Simulation summary

La2Mg2Sn3 (C2/m, monoclinic); r2SCAN; Fermi-level density of states g(EF) in the presence of SOC 0.47 per eV per atom
AuGaMn2 (P4/mmm, tetragonal); r2SCAN; Fermi-level density of states g(EF) in the presence of SOC 0.37 per eV per atom
In8Bi (I4/mmm); r2SCAN; Fermi-level density of states g(EF) in the presence of SOC 0.43 per eV per atom
EuO7RaTa2 (Immm, orthorhombic); r2SCAN; Fermi-level density of states g(EF) in the presence of SOC 0.26 per eV per atom
RuZnSn (I4/mmm); r2SCAN; Fermi-level density of states g(EF) in the presence of SOC 0.57 per eV per atom
AgBr4I2 (P1, triclinic); r²SCAN+rVV10; Fermi-level density of states g(EF) in the presence of SOC 0.31 per eV per atom
Rh2Ta (I4_1/amd, tetragonal); r2SCAN; Fermi-level density of states g(EF) in the presence of SOC 0.46 per eV per atom; E_coh with spin-orbit coupling 6.64 eV per atom
In5Sn6 (C2/m, monoclinic); r2SCAN; Fermi-level density of states g(EF) in the presence of SOC 0.43 per eV per atom
Ag4Au3Ge (Immm, orthorhombic); r2SCAN; Fermi-level density of states g(EF) in the presence of SOC 0.30 per eV per atom
Y2BiAs (R-3m); r²SCAN+rVV10; Fermi-level density of states g(EF) in the presence of SOC 0.16 per eV per atom
LaOSe2Sn (P4/nmm, tetragonal); r²SCAN+rVV10; Fermi-level density of states g(EF) in the presence of SOC 0.17 per eV per atom
Pt2TaTi (P4/mmm, tetragonal); r2SCAN; Fermi-level density of states g(EF) in the presence of SOC 0.69 per eV per atom; E_coh with spin-orbit coupling 6.41 eV per atom
Ir4La2NiSi3 (P-4m2, tetragonal); r2SCAN; Fermi-level density of states g(EF) in the presence of SOC 0.54 per eV per atom; E_coh with spin-orbit coupling 6.12 eV per atom
AgRbTe3Ti (P2_1/m, monoclinic); r²SCAN+rVV10; Fermi-level density of states g(EF) in the presence of SOC 0.04 per eV per atom
Pt3Ag4 (C2/m); r2SCAN; Fermi-level density of states g(EF) in the presence of SOC 0.41 per eV per atom
HoIrSi (Pnma, orthorhombic); r2SCAN; Fermi-level density of states g(EF) in the presence of SOC 0.33 per eV per atom